ωB97X-D3(BJ) gives the gas-phase protolysis AlF3 + PH3 → Al(PH2)F2 + HF a distance between the Al and F atoms of the reacting bond in the first reactant of 1.64 Å, a Mayer bond order of the reacting Al-F bond in the first reactant of 1.15, a q(Al) (Hirshfeld, reactant 1) of 0.86 e, a second reactant's reacting H–P bond length of 1.42 Å and a Mayer bond order (MBO) of the reactive H–P bond in the second reactant of 0.98.